crystal	space group	case	method	remark	result
BaNiSi	P4/nmm, tetragonal	(1 0 0) face, 8.0 Å thick film	DFT (r2SCAN)	-	work function 2.75 eV
TaIr7	Fm-3m, cubic	Va_Ir (q = 0) center (next to 10 Ir and 2 Ta), in the tantalum-rich limit, using a cell of 32 atoms	DFT (r2SCAN)	doubtful	formation energy 1.94 eV
SrAgZn2In	Imm2, orthorhombic	-	SevenNet-0 (machine-learned potential)	-	lowest optical phonon at the zone centre (negative if imaginary) 40.00 cm⁻¹
In2Al4AsSb5	P1, triclinic	-	hybrid DFT (HSE06)	-	calculated widest gap near the Fermi level 0.980 eV; calculated gap between filled and empty levels 0.980 eV
LaZrPd2	P4/mmm, tetragonal	-	AM05	-	density of states within about 0.2 eV of the Fermi level 0.995 states/eV per atom; mean Fermi velocity 3.661 10⁵ m/s
Hf2ZrTiN4	R-3m, rhombohedral	(11-20) face, 6.3 Å thick film	optPBE-vdW	doubtful: it includes the strain energy of another functional's geometry	surface energy 2.86 J/m²
CdSnS2	P63mc, hexagonal	(11-20) face, 6.0 Å thick film	hybrid DFT (HSE06)	-	calculated smallest direct gap 2.521 eV
L12 Ni3Fe	Pm-3m, cubic	Rh_Ni center, site fraction 1/24	hybrid DFT (HSE06)	doubtful	net spin moment of the cell 47.72 μB